Within PET-OMAD-S (machine-learned potential), the (100) surface of Ag2CuInS4 (I-4) (t_film = 11.2 Å) is found to have a surface energy σ of 0.36 J m⁻².

Within DFT (LDA), the (10-11) surface of ilmenite-type zinc metagermanate (t_film = 4.1 Å) (remark: doubtful: it includes the strain energy of another functional's geometry) is found to have a surface energy σ of 1.19 J m⁻².